Simulation summary

Formula; Space group; System; Functional; Minimum distance between the two cobalt atoms [Å]
Ge₄CoSi₁₁; Cm; middle pair; PBEsol; 3.978